First-principles data

1. hexagonal TaAs2 [P6422, No. 181]: r2SCAN elastic constant C33 184.0 GPa, elastic constant C44 28.95 GPa, polycrystalline Poisson's ratio ν (Hill average) 0.357, longitudinal sound velocity vl (polycrystalline) 4.504 km/s, polycrystalline transverse sound velocity 2.125 km/s, Debye temperature (elastic) 278.3 K